Computed values

Formula; Case; Functional; Remark; log10 uptake rate on Ru(0001) minus log10 uptake rate on SiO2 at 150 °C; log10 uptake rate on Ru(0001) minus log10 uptake rate on SiO2 at 250 °C; log10 uptake rate on Ru(0001) minus log10 uptake rate on SiO2 at 350 °C
clean (0001) surface of ruthenium in comparison with amorphous SiO2 bearing 4.1 OH per square nanometer; "initial uptake of dicarbonyl(cyclopentadienyl)(ethyl)ruthenium after the inhibitor acetylacetone (enol) (100 Pa; a full layer wherever it stays), precursor pressure at the surface 10 Pa"; transition-state theory on r2SCAN+rVV10 (no better than guessing on published processes); "this method missed its lab check on sticking probabilities; first steps on ideal surfaces, not a film's selectivity; one patch of a glass that a learned potential made; the slab has a lower form; this approach missed its lab check on selectivity; uptake on Ru(0001) may be too high; uptake on SiO2 is rough"; -7.0; -6.0; -5.3